Simulation summary

PBEsol+D3(BJ) run on CsGaCl3 [P-1], (010) surface, 19.9 Å film (remark: doubtful: it includes the strain energy of another functional's geometry) finished: surface energy per unit area = 0.19 J/m²
LDA (VWN) run on Rh8Sn (100) surface [I4/mmm, No. 139], 8.1 Å thick film (remark: doubtful: it includes the strain energy of another functional's geometry) finished: surface energy per unit area = 2.78 J/m²
MACE-MPA-0 (machine-learned potential) run on MgRuNiGa [F-43m], neutral Ni-on-Ru antisite, 32-atom cell, from the pure elements finished: defect formation energy = -0.33 eV
DFT-r2SCAN run on C2Hf3N3Zr2 [Cm, No. 8] finished: D(E) averaged from about 0.4 eV below to about 0.4 eV above E_F = 0.234 states/eV per atom